First-principles data

Pd2Au3 (Cmcm) | DFT-r2SCAN | modulus of rigidity 39 GPa | tensile modulus 108 GPa
ZnAlSbTe (No. 160) | DFT-r2SCAN | modulus of rigidity 29 GPa | tensile modulus 73 GPa
CuVO₃ (No. 15) | r²SCAN+rVV10 | crystal density 4.61 g/cc | E_compound − E_competing phases 60 meV atom⁻¹ | energy of cohesion 5.43 eV per atom
Cd3Te2Se (P3m1) | DFT-HSE06 | calculated band gap E_g 1.14 eV
Ge₂Te₃ (No. 162) | rev-vdW-DF2 | E_f 0.02 eV per atom
MgNiSnO₄ (No. 74) | r²SCAN+DMFT at 600 K | spectral weight on magnetic ions normalised to the total at the poorer edge of the DMFT energy gap, assigned 0 if there is no gap or a broad band sets it 0.00 %
SeF6 (R-3) | r²SCAN+rVV10 | E_f -1.80 eV per atom
CaHoV₂O₆ (No. 7) | DFT-HSE06 (remark: 4f moments left out) | magnetic moment per atom 0.00 μB per atom
Ag₃P₁₁ (No. 8) | DFT-HSE06 | calculated smallest direct band-gap energy E_g,dir 1.86 eV
HfCo₂B₂ (No. 139), compare: mixture | DFT-PBEsol | V_PBEsol 9.89 A^3/atom | formation energy calculated with the PBEsol functional -0.753 eV per atom
Cs₂Se (No. 62), (001) surface | DFT-r2SCAN | ionization potential 2.81 eV
PtAg₂ (No. 164) | OFR2 | magnetic moment per atom 0.00 μB per atom